Computed values

Ag1.5Cu1.5PS4 (space group Pmn21, no. 31), disordered solid solution; DFT-HSE06; E_c(k ≈ (0, 0, 0.4)) − E_VBM: 2.61 eV